Calculated properties

RPBE//r2SCAN+rVV10 gives the reaction O-Sn(NMe2)3* + O3 → O-Sn(NMe2)2(NMeCH2-OOOH)* (oxidant's insertion; following O-H* + Sn(NMe2)4 → O-Sn(NMe2)3* + HNMe2; the grafted Sn is bonded to one O and one OH of the surface) on hydroxylated rutile SnO$_2$(110) with 4.7 terminal OH and 4.7 μ-OH per nm² (1.29 nm² cell) (remark: not checked against measurements; an electron probably moves on adsorption; sensitive to the slab's thickness; the starting surface has a lower form; the surface has already gained unpaired spins) a ΔE$_{ads}$ before reaction (negative if bound) of -0.16 eV.
rev-vdW-DF2 gives the cleavage of one Cl atom from adsorbed SiCl$_2$N(CH$_3$)$_2$ to form SiClN(CH$_3$)$_2$* and Cl* on the Sc/Si termination of ScSi(010) (axes chosen so that c < a < b) (remark: this method missed its lab check; the saddle has no imaginary mode on a rigid slab) an E$_a$ from the adsorbed reactant of 0.00 eV.
r2SCAN+rVV10 on rev-vdW-DF2 geometries predicts that an ordered monolayer of the amine C12H27N (R-NH2 → RNH2*, R = dodecyl) on bare Ta(110) (4.35 molecules per nm², 1 per cell) (remark: this kind of calculation missed its lab check; such changes were mostly too negative) has a ΔWF upon coating of -3.04 eV.
r2SCAN+rVV10 predicts that the reaction N-H* + YCp3 → N-Y(C5H5)2* + CpH (first ligand exchange) on β-Si3N4(0001) with 6.0 NH2 and 6.0 NH per nm² (1.50 nm² cell) (remark: this method missed its lab check on barriers) has a ΔE‡ relative to the adsorbed reactants of 1.72 eV, a ΔE‡ relative to separated reactants of 0.63 eV, a reverse barrier from the adsorbed products of 0.65 eV and an overall barrier E$_b$ (biggest climb from any state to a downstream state, up to and including desorption) of 1.75 eV.
HSE06 (partly with r2SCAN force constants) + T-matrix and Boltzmann transport predicts that substitutional Ta on the Al site in wurtzite AlN (P6$_3$mc) (charge +1, 1 unpaired electron, no free-carrier scattering, 1e20 defects/cm³) (remark: the same calculation in r2SCAN missed its lab check on dopants that give free carriers; leaves out scattering by the defect's spin or reorientation; from a small supercell, whose images affect the defect strongly; the force constants are rough) has an average phonon-defect relaxation rate 1/τ at 2 THz, mass mismatch only of 7.0 ns⁻¹, an average phonon-defect relaxation rate 1/τ at 3 THz, mass mismatch only of 120 ns⁻¹, an average phonon-defect relaxation rate 1/τ at 4 THz, mass mismatch only of 540 ns⁻¹, an average phonon-defect relaxation rate 1/τ at 6 THz, mass mismatch only of 88 ns⁻¹, an average phonon-defect relaxation rate 1/τ at 8 THz, mass mismatch only of 58 ns⁻¹ and an average phonon-defect relaxation rate 1/τ at 12 THz, mass mismatch only of 76 ns⁻¹.
TASK on r2SCAN geometries gives heavily doped GaAs (F-43m) with 3.12% substitution of As by Cl ([Cl] = 6.9×10²⁰ cm⁻³) (periodic array of neutral dopants, at the undoped r2SCAN lattice, site symmetry mm2, no spin-orbit coupling) (remark: not checked against measurements) a VBM shift upon doping, with host-core alignment of -0.053 eV, a remaining spectral weight at the top of the valence band of 88 %, a Cl contribution to the valence band maximum of 0.9 %, a shift of the conduction band minimum on doping, referenced to the host atomic cores of 0.036 eV, a Bloch spectral weight of the CB edge of 77 % and a percentage contribution of chlorine to the conduction band minimum (CBM) of 0.1 %.
HSE06 on r2SCAN geometries predicts that a Ga atom (bonded to 5 O at 1.82 to 2.17 Å) in indium gallium oxide (amorphous, 1 In per 1 Ga) (defect-free, quenched sample 5) (remark: such values missed their lab check; a learned potential made the glass) has a NQCC C_Q for Ga-71 of -32.7 MHz.
DFT-PBEsol predicts that the band of the bend of OH bonded to two Hf (the highest in wavenumber of 4 such; one mode per cell) at the reacting site after the step O-H* + MoO2Cl2 → O-MoO2Cl* + HCl on (001) facet of monoclinic HfO$_2$ hydroxylated to 7.6 bridging OH sites per nm² (1.1 nm² cell) (remark: not checked against measurements; the product may have lower forms; rough, from few k-points) has an IR intensity per cell summed over both in-plane directions of 140 km/mol.
PBEsol (partly with r2SCAN force constants) + T-matrix and Boltzmann transport predicts that a substitutional S dopant in diamond cubic Si (Fd$\bar{3}$m) (neutral, 1e20 defects/cm³) (remark: the same calculation in r2SCAN missed its lab check; rough, as its electronic state depends on the k-points; the force constants are rough; sensitive to a small gap between the defect's levels) has a κ$_{lat}$(200 K) of 76.9 W/(m K), a κ$_{lat}$(400 K) of 44.2 W/(m K) and a κ$_{lat}$(600 K) of 31.8 W/(m K).
RPBE ΔSCF on r2SCAN+rVV10 geometries gives a C atom (in C6H8Ru; bonded to 2 H and 2 C; one of 2 alike) of reacted (benzene)(1,3-cyclohexadiene)ruthenium (split into C6H8Ru (on O and Ru) and C6H6 (with no bond to the surface)) on Ru(0001) surface with a 1/4 ML p(2×2) oxygen adlayer in hcp hollow sites (coverage 0.99 per nm²) (remark: its lab check passed, but had no case like this; other products may be lower) a BE(C 1s) relative to the Fermi edge with single-line experimental calibration of 284.92 eV.
r2SCAN molecular dynamics predicts that the recoil ejection of WO from the surface of O/W(110) (2×1), θ = 0.5 ML, threefold-hollow adsorption (kick along the outward normal to the group WO as a whole with ligands that it shared with its neighbours, which has 10 W-W and 2 O-W bonds to the surface and whose W lies 1.20 Å below the highest atom, 1.13 nm² cell at 0 K, one trajectory after a recoil of 10.74 eV, the departing fragment being the kicked atoms with any ligands that hung on them, less any that have broken away) has a maximum restoring force on the departing fragment of 4.87 eV/Å and a rise of the departing fragment at the greatest force of 0.52 Å.
transition-state theory with Eckart tunneling on r2SCAN-D4//ωB97X-D3(BJ) predicts that the gas-phase reaction of IrH(PF$_3$)$_3$ with H$_2$O giving the oxidative-addition product IrH$_2$(OH)(PF$_3$)$_3$ (remark: the same calculation in ωB97M-V missed its lab check on rates; may be far slower at low pressure) has a log10 of the high-pressure-limit rate constant (cm³ molecule⁻¹ s⁻¹) at 100 °C of -24.9, a log10 of the high-pressure-limit rate constant (cm³ molecule⁻¹ s⁻¹) at 200 °C of -22.6, a log10 of the high-pressure-limit rate constant (cm³ molecule⁻¹ s⁻¹) at 300 °C of -21.1 and a log10 of the high-pressure-limit rate constant (cm³ molecule⁻¹ s⁻¹) at 400 °C of -20.0.